DFT results

| crystal | space group | case | method | binding energy of one added Li atom [eV] | voltage for one added Li atom [V] | volume that one added Li atom takes up [Å³] | change of the cell's net moment with one Li atom added [μB] |
|---|---|---|---|---|---|---|---|
| CuS2 | C2/m | interstitial Li | r2SCAN+rVV10 | 1.47 | 1.47 | 24.6 | 0.00 |